Task: estimate the AM05 result for the (110) surface of L10 FeNi in P4/mmm (8.7 Å film).
Answer: net magnetic moment 1.68 μB per atom

Task: estimate the r²SCAN result for a two-dimensional structure of S6SnTaV in P312, no. 149 (2 layers).
Answer: net magnetic moment 0.20 μB per atom

Task: estimate the GGA-PBEsol result for the (11-20) surface plane of CoNiRu in P3m1, no. 156 (3.8 Å film).
Answer: net magnetic moment 0.81 μB per atom

Task: estimate the GGA-PBEsol result for the (100) surface plane of rutile O2V (11.3 Å film).
Answer: net magnetic moment 0.33 μB per atom

Q: What does WC give for CoO3Ti in R-3, no. 148?
A: The net magnetic moment is 0.60 μB per atom.

Q: What does LDA give for the (110) surface plane of Co in Fm-3m, no. 225 (6.2 Å film)?
A: The net magnetic moment is 1.70 μB per atom.

Q: What does LAK give for the (100) surface plane of orthorhombic CaMnO3 (10.6 Å film) (remark: not the ground state)?
A: The net magnetic moment is 0.60 μB per atom.

Task: estimate the r²SCAN result for a two-dimensional structure of Ga2NiS4 in P-3m1, no. 164 (1 layer) (remark: not the ground state).
Answer: net magnetic moment 0.29 μB per atom

Q: What does GGA-PBE give for the (110) surface of NbFeZn2 in P4/mmm (3.9 Å film)?
A: The net magnetic moment is 0.57 μB per atom.

Task: estimate the GGA-PBEsol result for NiAs-type CrTe in P63/mmc, no. 194.
Answer: net magnetic moment 1.96 μB per atom
Experimentally, it has a saturation moment per atom of 1.25 μB.

Task: estimate the GGA-PBEsol result for the (11-20) surface of CoZn in P-6m2 (5.1 Å film).
Answer: net magnetic moment 0.71 μB per atom

Task: estimate the rev-vdW-DF2 result for BrCl5Co2Ni in Cm, no. 8.
Answer: net magnetic moment 0.89 μB per atom

Task: estimate the GGA-PBEsol result for the (111) surface plane of awaruite (FeNi3) (6.0 Å film).
Answer: net magnetic moment 1.20 μB per atom

Task: estimate the r²SCAN result for Fe3Ge6HfMn3 in P2, no. 3.
Answer: net magnetic moment 1.01 μB per atom

Task: estimate the optB88-vdW result for a two-dimensional structure of 1T-CrTe2 in P-3m1, no. 164 (4 layers).
Answer: net magnetic moment 0.82 μB per atom

Q: What does LDA give for the (100) surface plane of CoFeNi in I4mm, no. 107 (6.2 Å film)?
A: The net magnetic moment is 1.72 μB per atom.

Q: What does PBE+D3(BJ) give for a sheet of HfVS4 in P2/m (1 layer)?
A: The net magnetic moment is 0.17 μB per atom.

Q: What does GGA-PBEsol give for the (11-20) surface of CdMnTe2 in P3m1 (9.0 Å film) (remark: not the ground state)?
A: The net magnetic moment is 1.25 μB per atom.

Q: What does LDA give for PtMn in P4/mmm (remark: not the ground state)?
A: The net magnetic moment is 2.15 μB per atom.

Task: estimate the r²SCAN result for NbO8Ti2Zr in C222, no. 21.
Answer: net magnetic moment 0.08 μB per atom

Task: estimate the LDA result for AsCrSe4 in P2/m, no. 10.
Answer: net magnetic moment 0.30 μB per atom

Q: What does GGA-PBEsol give for a (001) film of MoCo2B4 (about 12 Å thick, with Fe for the outermost Co)?
A: The net magnetic moment is 0.21 μB per atom.

Task: estimate the revPBE result for NbO4Ti in I-4m2, no. 119.
Answer: net magnetic moment 0.10 μB per atom

Task: estimate the r²SCAN result for the (001) surface of V4GaS8 in F-43m (9.6 Å film).
Answer: net magnetic moment 0.38 μB per atom